Simulation summary

| Crystal | Symmetry | System | Method | Remark | Result |
|---|---|---|---|---|---|
| surface reaction CH3CH2C(O)CCHCCHCH_ads → CH3CH2C(O)CCHC_ads + C2H2_ads over Mo(110) | - | - | RPBE//rev-vdW-DF2 | not checked against measurements | energy of reaction with all species adsorbed separately -0.59 eV |
| fluorinated monoclinic HfO2(-111), with 18.3 F per nm² | - | ligand transfer F* + AlCl(CH3)2 → CH3* + AlFCl(CH3), which hands CH3 to a top Hf atom (originally bonded to 5 F and 3 O; already with 2 CH3 in place of as many F), 1.31 nm² cell | HSE06-D3(BJ)//r2SCAN+rVV10 | r2SCAN+rVV10 missed its lab check on barriers; a higher saddle may lie on the way; a surface atom is also pulled from its site; the barrier may be largely the molecule's release from another site; the starting surface has a lower form; the surface is metastable, as it has a lower form | activation energy from the adsorbed state 1.35 eV; relative energy of the transition state, with the separated reactants as zero -0.14 eV; backward barrier from the adsorbed product state 1.15 eV; overall activation energy with desorption included, taken as the largest climb from any state to a later one 2.41 eV |
| hydroxylated MgO(111), with 13.1 bridging OH per nm² | - | etch step *Mg + *OH + HBr(g) → *Mg-Br + H2O(g) (HBr turning OH into H2O), simulation box with 0.91 nm² in-plane area | r2SCAN+rVV10 | - | ΔZPE of reaction (isolated reactants to isolated products) 0.07 eV |
| low-density amorphous InGaZnO4 (5.24 g/cm³) | - | O atom (bonded to 2 In, 1 Ga and 1 Zn at 1.82 to 2.53 Å), no defects, quench #8 | r2SCAN with semicore states | such values missed their lab check; a learned potential made the glass | ¹⁷O C_Q -2.03 MHz |
| tetragonal rutile tin dioxide | - | Re atom occupying a Sn lattice site, charge +3, atom: O with 1 Re at 1.88 Å and 2 Sn at 2.23 Å, 1.9 Å from the defect | r²SCAN | - | ground-state Bader charge of O -1.08 e; O Bader charge variation ΔQ with respect to the perfect lattice 0.21 e |
| gas-phase reaction MoOBr2 → MoBr2 + O | - | - | CCSD(T)//PBE0-D3(BJ) | not checked against measurements | enthalpy change for the reaction at 298 K 650.2 kJ/mol |
| hydrogen-passivated Ge(100)-2×1 surface with one hydrogen atom on each dimer atom | - | etch step (*Ge)2(*GeH)GeH + HCl(g) → (*Ge)2GeHCl + *GeH2 (HCl breaking the Ge-Ge dimer bond), simulation box with 1.28 nm² in-plane area | r2SCAN+rVV10 | - | change in zero-point energy from the adsorbed reactant to the transition state -0.06 eV; ZPE correction to E_TS (referenced to the separated reactants) -0.04 eV; ΔE_ZPE of adsorption into the pre-reaction state 0.02 eV; ZPE correction to the reaction energy (separated reactants → product) 0.05 eV |
| amorphous Al2O3 bearing 7.2 OH groups per square nanometer | - | surface O atom (bonded to 2 Al, and to Ti of the adsorbate; accepting an H bond from O; 2.4 Å below the adsorbate-free surface's top heavy atom) beside intact adsorbed TiCl4, surface coverage 0.90 nm⁻² | r2SCAN on r2SCAN+rVV10 geometries | one small patch, and a learned potential made the glass; the surface is metastable, as it has a lower form | Bader charge on O in the ground state -1.58 e; final-state partial charge on O from Bader analysis, including the charge of the core hole -0.92 e |
| gas-phase reaction AlCl2F → AlClF + Cl | - | - | a collision-limit estimate on ωB97M(2)//PBE0-D3(BJ) with Lindemann falloff | not checked against measurements | log10 of an upper bound on the rate constant in s⁻¹ at 300 °C, in 100 Pa of N2 -29.8 |
| slab model of the monoclinic Hf0.5Zr0.5O2 (111) surface (P21/c, free-standing, 5 cation layers) | - | Hf and Zr planes interleaved one by one, -3% applied biaxial strain, both faces bare | r2SCAN+rVV10 | not checked against measurements; the k-mesh can miss a band edge | depth of the valence band maximum below the higher of the two surface vacuum levels 7.33 eV; IE (lower-E_vac face) 7.29 eV; electron affinity of the surface with the higher vacuum level 2.73 eV; χ (surface with lower E_vac) 2.69 eV; computed energy band gap (counting any surface states) 4.6 eV |
| tetragonal dimolybdenum nitride | I41/amd | Al diffusing by the vacancy mechanism, substitutional on the Mo site, paired with V_Mo | r²SCAN | not checked against measurements; the host's order may not be its lowest; the perfect host can distort, which makes this less sure; activation energies built on it missed their lab check | migration barrier E_m (∥ [010]) 2.79 eV; upper bound on the migration barrier for three-dimensional diffusion 2.80 eV; highest transition-state energy among the impurity hops, referenced to the ground-state impurity–vacancy complex 0.94 eV |
| pristine aluminum (111) substrate | - | F atom (bonded to Al of the surface) of reacted CF2 (split into CF (on Al) and F (on Al)), surface coverage 0.91 nm⁻² | PBEsol ΔSCF on r2SCAN+rVV10 geometries | not checked against measurements; other products may be lower | F 1s core-level shift (CLS) from F bound to C in gas-phase CF2 after conversion to the vacuum scale by adding the adsorbate-free surface's work function -7.54 eV |